First-principles data

Formula	Case	Functional	Result
the first transition state in the aqueous oxidation of the Si-H bond of SiH2(GeH3)-H (a cluster model of SiGe) by H2O2 with F⁻	3 further explicit waters, etchant at 1 mol/L, its parts already together, multistep oxidation; at this point: Si-O forms and 2 H transfers	ωB97M-V/SMD//B3LYP-D4	bond order (Wiberg) of the Si–H linkage to the departing fragment 0.85; IAO charge on the central Si atom 0.50 e; q_IAO(leaving H) -0.23 e; Wiberg bond index of the forming Si–O bond 0.18
second transition state in the aqueous cleavage of the Si-H bond of SiF3-H by acid hydrolysis with H3O⁺	3 further explicit waters, etchant at 1 mol/L, associative path; at this point: Si-H breaks and H transfer	ωB97M-V/SMD//B3LYP-D4	bond order (Wiberg) of the Si–H linkage to the departing fragment 0.30; IAO charge on the central Si atom 1.95 e; q_IAO(leaving H) -0.18 e